Calculated properties

Crystal  Case  Method  Remark  Result
Ge(111), with one F on each top Ge atom  etch step (*Ge)3GeF + H2O(g) → (*Ge)3Ge(OH) + HF(g) (H2O replacing F), 1.25 nm² cell  RPBE//r2SCAN+rVV10  not checked against measurements  reactant adsorption energy before reaction (negative means binding) 0.02 eV; ΔE_rxn (separated reactants → separated products) 0.20 eV; reaction energy before product desorption, relative to the separated reactants 0.24 eV; product desorption energy -0.04 eV
α-cristobalite SiO2(101) surface with 4.9 single silanol groups/nm²  reaction O-InMe2* + H2Se → O-InMe(SeH)* + CH4 (co-reactant's ligand exchange; following O-H* + InMe3 → O-InMe2* + CH4; the grafted In is bonded to one O and one OH of the surface), in-plane supercell area of 1.63 nm²  rev-vdW-DF2//r2SCAN+rVV10  not checked against measurements  E_ads before reaction (negative = bound) -0.41 eV; ΔE_rxn (separated reactants → separated products) -1.32 eV; E(separated products) − E(separated reactants) at the best site found -1.44 eV; ΔE (separated reactants → adsorbed products, before desorption) -1.44 eV; desorption energy of the gas-phase product 0.11 eV
diamond(100)-(2×1), with one H on each dimer atom  etch step (*C)2(*CH)CH + H2O(g) → (*C)(*CH)CH(OH) + *CH (H2O breaking the C-C back bond), 1.01 nm² cell  HSE06-D3(BJ)//r2SCAN+rVV10 with a CCSD(T) cluster correction  not checked against measurements  E_ads of the reactant (negative if bound) -0.10 eV; product energy relative to the separated reactants 3.61 eV
bare NiO(100)  etch step SF6(g) → 2 F (each on 1 Ni) + SF4 (on 1 Ni), where the SF4 is held only through its F, with no bond from its S to the surface (SF6 breaking its S-F bond), 1.38 nm² cell  r2SCAN+rVV10  not checked against measurements; no Hubbard U  reactant adsorption energy before reaction (negative means binding) -0.36 eV; reaction energy relative to the separated reactants -1.03 eV
H-terminated Si(100)-(2×1), one H per dimer atom  etch step (*Si)SiBr3 + Br(g) → *Si• + SiBr4(g) (Br• breaking the last Si-Si back bond; once the site has reacted with 2 HBr), surface area of 1.18 nm² per cell  RPBE//r2SCAN+rVV10  not checked against measurements; without the halogen atom's spin-orbit coupling  reactant adsorption energy before reaction (negative means binding) -0.25 eV; ΔE_rxn (separated reactants → separated products) -2.59 eV
Si-H/NH-terminated β-Si3N4(0001) at 6.0 and 6.0 nm⁻² respectively  etch step (*N)2(*NH)SiH + H2O(g) → (*N)2(*NH)Si(OH) + H2(g) (H2O replacing H), simulation cell of 1.50 nm²  HSE06-D3(BJ)//r2SCAN+rVV10 with a ωB97M-V cluster correction  not checked against measurements  E_ads of the reactant (negative if bound) -0.37 eV; ΔE (separated reactants → separated products) -1.02 eV; energy of the adsorbed products relative to the separated reactants -1.09 eV; desorption energy of the gas-phase product 0.07 eV
clean GaN(0001) with a 2×2 Ga-adatom reconstruction  reaction AsH3(g) → AsH2* + H* (dissociative adsorption; AsH2 goes to the Ga rest atom and H to the Ga adatom) at an adatom and the nearest rest atom (bare Ga and bare Ga), A = 1.05 nm² per surface cell  r2SCAN+rVV10  not checked against measurements  reactant adsorption energy (negative if bound) -1.09 eV; reaction energy from separated reactants to product -1.82 eV
bare InP(110) surface  reaction Ga(C2H5)3(g) → Ga(C2H5)2* + C2H5* (dissociative adsorption; Ga(C2H5)2 goes to the P atom and C2H5 to the In atom) at two top atoms that face each other across a trough (bare In and bare P), A = 1.47 nm² per surface cell  r2SCAN+rVV10  not checked against measurements  reactant adsorption energy (negative if bound) -1.55 eV; reaction energy from separated reactants to product -1.50 eV
clean Ge(001)-(2×1)  reaction Ge2H6(g) → Ge2H5* + H* (dissociative adsorption; Ge2H5 goes to the Sn atom and H to the Ge atom) at neighbouring atoms of two dimers in one row (bare Ge and bare Sn), A = 2.56 nm² per surface cell  HSE06-D3(BJ)//r2SCAN+rVV10  not checked against measurements  reactant adsorption energy (negative if bound) -0.78 eV; reaction energy from separated reactants to product -1.57 eV
hydroxylated m-HfO2(-111) (2.3 terminal OH, 2.3 bridging OH and 2.3 H2O per nm²)  reaction O-H* + Ti(OiPr)4 → O-Ti(OiPr)3* + iPrOH (first ligand exchange), A = 1.31 nm² per surface cell  r2SCAN+rVV10  not checked against measurements  reactant adsorption energy (negative if bound) -2.37 eV; ΔE_rxn from the separated reactants to the separated products -1.90 eV; energy of the separated products relative to the separated reactants, at the best site found -2.28 eV; reaction energy ΔE, separated reactants → adsorbed products (before desorption) -1.89 eV
clean AlN(000-1) with a 2×2 Al-adatom reconstruction  reaction N2H4(g) → NH2* + NH2* (dissociative adsorption; NH2 goes to the Al adatom and NH2 to the N rest atom) at an adatom and the nearest rest atom (bare Al and bare N), A = 1.00 nm² per surface cell  HSE06-D3(BJ)//r2SCAN+rVV10  not checked against measurements  reactant adsorption energy (negative if bound) -2.24 eV; reaction energy from separated reactants to product -3.28 eV
H-passivated Si(001)-2×1  reaction GeCl4(g) + H* → GeCl3* + HCl(g) (exchange with a surface group; the two bonds swap partners) at a surface Ge atom next to Si, in-plane supercell area of 2.36 nm²  r2SCAN+rVV10  not checked against measurements  E_ads before reaction (negative = bound) -0.34 eV; ΔE_rxn (separated reactants → separated products) -0.44 eV